Q: What does r2SCAN+rVV10 give for a surface Hf atom (bonded to 4 O and 2 F, and to Cl of the adsorbate; 0.9 Å below the adsorbate-free surface's top heavy atom) beside reacted SiCl4 (split into Cl3Si (on Hf and O) and Cl (on Hf)) on fluorine-terminated m-HfO<sub>2</sub>(001) with a bridging F density of 7.6 nm⁻² (coverage 0.95 × 10¹⁴ cm⁻²) (remark: one of several forms of this termination; the surface is metastable, as it has a lower form; other products may be lower)?
A: The length of the shortest hafnium–oxygen bond is 2.03 Å, the longest Hf–O bond length is 2.30 Å, the length of the shortest hafnium–fluorine bond is 2.07 Å, the longest Hf–F bond length is 2.09 Å and the interatomic distance of the Hf-Cl bond (substrate to adsorbate) is 2.42 Å.

Task: estimate the ωB97M-V//ωB97X-D3(BJ) result for the gas-phase ligand exchange Ni(acac)2 + Al(CH3)3 → Ni(acac)(CH3) + Al(acac)(CH3)2 (acac: acetylacetonate) (remark: not checked against measurements; a ground state's spin is unsure).
Answer: ΔH<sub>TS</sub> (T = 298 K, triplet, step 2/2, rel. to separated reactants) -56.9 kJ mol⁻¹

Task: estimate the LAK on r2SCAN geometries result for an In atom (neighbours O at 2.07, 2.11, 2.13, 2.20, 2.39 and 2.40 Å; nearest metal Zn at 2.84 Å; 5.5 Å from the defect) at an O vacancy with one H 2.8 Å away (charge 0; as H on metal; the missing O was bonded to 1 Ga and 3 Zn; the metals nearest to the vacant site are Zn at 1.9 Å, In at 2.2 Å, Zn at 2.6 Å, Zn at 2.7 Å and Zn at 3.1 Å) in amorphous InGaZnO4 (cooled at 3 K/ps) (remark: not checked against measurements; a learned potential made the glass; it may ionize in a larger cell; the isotropic part lacks core polarization; this form is never the stable one in HSE06).
Answer: a<sub>iso</sub>(¹¹⁵In) 62.6 MHz, principal hyperfine parameter A<sub>ii</sub> of ¹¹⁵In (smallest in magnitude) 60.7 MHz, ¹¹⁵In A-tensor principal value (middle by absolute value) 60.8 MHz and A<sub>max</sub>(¹¹⁵In) (hyperfine principal value of largest magnitude) 66.2 MHz

Q: What does r2SCAN+rVV10 give for the etch step (*Ge)(*Si)(*SiCl)GeCl + Cl2(g) → (*Ge)(*Si)GeCl2 + *SiCl2 (Cl2 breaking the Ge-Si dimer bond) on Cl-covered Si<sub>0.5</sub>Ge<sub>0.5</sub>(100) surface (2×1, 1 Cl on each dimer atom) (initial d(Ge–Cl) = 2.16 Å, d(Ge–Si) = 2.41 and 2.47 Å, d(Ge–Ge) = 2.44 Å at the reacting Ge, cleaved bond 2.47 Å, cell area 1.22 nm²) (remark: a state is metallic, and so sensitive to the k-mesh; one random arrangement of the alloy)?
A: The Ge-Cl distance at the transition state (a bond that the reaction forms) is 3.51 Å, the Si-Cl distance at the transition state (a bond that the reaction forms) is 2.53 Å, the TS bond distance of the Cl–Cl bond cleaved in the reaction is 2.35 Å, the germanium–silicon separation in the transition state for the bond that breaks is 2.57 Å and the ν<sub>imag</sub>(TS) (lower bound) is 215 cm^-1.

Task: estimate the DD-RSH-CAM result for a N interstitial defect in zirconium orthosilicate (ZrSiO<sub>4</sub>) in I4<sub>1</sub>/amd (remark: this charge state isn't settled).
Answer: shortest N–O separation, defect charge +5 1.18 Å, shortest N–O separation, defect charge +3 1.23 Å, shortest N–O separation, defect charge 0 1.32 Å and shortest N–O separation, defect charge -1 1.44 Å

Task: estimate the PBEsol result for the band of the Mo-O stretch of O bonded to Mo and Zn (one mode per cell) at the reacting site after the step MoO2Cl2 → MoO2Cl* + Cl* on bare wz-ZnO(10-10) (1.3 nm² supercell) (remark: such values missed their lab check in r2SCAN+rVV10; the product may have lower forms).
Answer: harmonic vibrational frequency 851 cm^-1

Q: What does HSE06 give for a F interstitial defect adjacent to a H interstitial defect in bixbyite indium sesquioxide in Ia-3 (net magnetization 1 μB (q = +1), 0 μB (q = 0)) (remark: such values missed their lab check)?
A: The effective phonon frequency ħΩ for charge state +1 in the +1/0 configuration coordinate diagram is 22 meV, the E<sub>rel</sub> (q = 0, from the q = +1 geometry) is 1.01 eV, the S (q = 0, from the q = +1 geometry) is 33, the effective phonon frequency ħΩ for charge state 0 in the +1/0 configuration coordinate diagram is 27 meV and the spectral width of the emission at T = 0 K (e⁻ capture, initial q = +1) is 0.47 eV.

Task: estimate the B3LYP-D4/C-PCM result for the fourth transition state in the aqueous cleavage of the Si-N bond of Si(OSiH3)(NH2)2-NHSiH3 (a cluster model of silicon oxynitride) by H2F3⁻ (3 further explicit waters, etchant at 1 mol/L, associative path; at this point: H transfer).
Answer: length of the Si–N bond to the leaving group 1.891 Å and imaginary frequency magnitude 778 cm^-1

Task: estimate the optB88-vdW//rev-vdW-DF2 result for Ni(CH<sub>2</sub>CHCH<sub>2</sub>) adsorbed on the Al-terminated NiAl(100) surface (remark: the same calculation in rev-vdW-DF2 missed its lab check).
Answer: formation energy w.r.t. Ni(s) + CH<sub>4</sub>(g) + H<sub>2</sub>(g) 1.14 eV

Task: estimate the HISS result for V_Al near the Al<sub>0.5</sub>Ga<sub>0.5</sub>N/GaN(0001) interface, with the Al<sub>0.5</sub>Ga<sub>0.5</sub>N pseudomorphic (1.6 Å into the Al0.5Ga0.5N from interface 1, the Ga face, (0001), of GaN against Al0.5Ga0.5N, at a site bonded to 4 N, Fermi level at the VBM of GaN, against fcc Al) (remark: one site in one model; the defect moves or rebonds away from this site; a hybrid's energy for a metal is a doubtful reference; not checked against measurements).
Answer: E<sub>f</sub> (q = +4) 6.16 eV and E<sub>f</sub> (q = +3) 6.58 eV

Task: estimate the HSE06 result for Re on Si's site in 4H-SiC in P63mc (in its lowest form at each charge) (remark: not checked against measurements).
Answer: P<sub>min</sub> (q = 0), lowest principal value of the elastic dipole tensor P<sub>ij</sub> (P > 0 for expansion) 8.3 eV, P<sub>2</sub> (q = 0), elastic dipole tensor eigenvalue with P<sub>1</sub> ≤ P<sub>2</sub> ≤ P<sub>3</sub> (positive for expansion) 9.3 eV and maximum eigenvalue of the elastic dipole tensor P<sub>ij</sub> for q = 0 (positive = expansive) 11.4 eV

Q: What does DD-RSH-CAM give for Cu incorporated on the Dy sublattice in dysprosium(III) oxide (Dy<sub>2</sub>O<sub>3</sub>) in Ia-3 (8a site, CN = 6 (O), d<sub>avg</sub> = 2.28 Å) (remark: this method missed its lab check)?
A: The lower end of the stable charge-state range is -2 e.

Q: What does rev-vdW-DF2 give for the band of the Si-O stretch of OH bonded to Si (3 modes per cell) at the reacting site after the step Si-O-H* + HfCl4 → Si-O-HfCl3* + HCl (earlier: SiCl4 binds at O-H and loses Cl as HCl, then H2O replaces the grafted group's Cl with OH, releasing HCl (three times)) on OH-terminated α-cristobalite SiO<sub>2</sub>(101) with 4.9 single Si-OH groups per nm² (1.6 nm² supercell) (remark: not checked against measurements; the product may have lower forms)?
A: The out-of-plane IR intensity per cell is 190 km/mol.

Task: estimate the PW6B95-D3(BJ)//ωB97X-D3(BJ) result for the gas-phase proton-transfer reaction Sn(CH<sub>3</sub>)<sub>3</sub>(OH) + H<sub>2</sub>O → Sn(CH<sub>3</sub>)<sub>2</sub>(OH)<sub>2</sub> + CH<sub>4</sub> (remark: the same calculation in ωB97M-V missed its lab check on activation energies).
Answer: activation enthalpy at 298 K relative to the separated reactants on the singlet surface 124.0 kJ mol⁻¹

Task: estimate the r2SCAN-D4/SMD//B3LYP-D4 result for aqueous Sn-O scission with H<sub>3</sub>PO<sub>4</sub> as the etching species (Sn(OH)<sub>3</sub>-OSn(OH)<sub>3</sub> cluster for SnO<sub>2</sub>) (4 additional explicit water molecules, 1 M etchant, pathway in which the metal first binds the incoming group) (remark: this method missed its lab check; rough, as its top isn't a saddle; the metal has fewer neighbors than in many solids, so may react far more easily than its film; the metal may hold too few waters; ωB97M-V's barriers on metals are below measured ones; forms with a further bridge, which can be much lower, were left out).
Answer: Gibbs free energy of activation ΔG‡ at 25 °C for the greatest climb from the reactants or any previously reached minimum 44.0 kJ mol⁻¹ and base-10 logarithm of the per-bond Eyring rate in s⁻¹ at 25 °C and an etchant concentration of 1 mol L⁻¹ 5.1

Q: What does ωB97X-D3(BJ) give for the transition state of the gas-phase oxidative addition Rh(C2H4)2(acac) + HI → RhH(C2H4)2(acac)I (singlet path; acac: acetylacetonate)?
A: The imaginary frequency magnitude is 153 cm^-1 and the Σq_Hirshfeld (atoms of reactant 1) is 0.17 e.